First-principles data

| Formula | System | Functional | Remark | G(products) − G(reactants) at 25 °C [kJ/mol] | Electronic energy of reaction [kJ/mol] |
|---|---|---|---|---|---|
| aqueous reaction H3PO4 + In(OH)2(NHInF2(H2O))(H2O) → P(O)(OH)2(OInF2(H2O)) + In(OH)2(NH2)(H2O) | undissociated species, c = 1 mol/L, pure H2O as implicit solvent only | ωB97M-V/SMD//B3LYP-D4 | checked against only a few measurements | -24.7 | -22.0 |